First-principles data

CuLi4O6Te in C2, No. 5; r2SCAN+U; net magnetic moment 0.00 μB/atom
Cl4F2PaRb2 in C2/m, No. 12; r2SCAN+rVV10; net magnetic moment 0.11 μB/atom
Hf3NbFe8 in R3m; r2SCAN; net magnetic moment 1.23 μB/atom
NiSi3V12 in Pmmm, No. 47; r2SCAN; net magnetic moment 0.00 μB/atom
Fe2RhZr8 in C2/m, No. 12; r2SCAN; net magnetic moment 0.00 μB/atom
Tl2USnSe4 in P2/m; r2SCAN+rVV10; net magnetic moment 0.25 μB/atom
CrInTe3 in P21/m, No. 11; r2SCAN+rVV10; net magnetic moment 0.00 μB/atom
F6InMoTl2 in Pmmn, No. 59; r2SCAN+U; net magnetic moment 0.30 μB/atom